r²SCAN run on La17O36RuSn6 [P1, no. 1], (2-10) slab finished: surface energy σ = 0.70 J m-2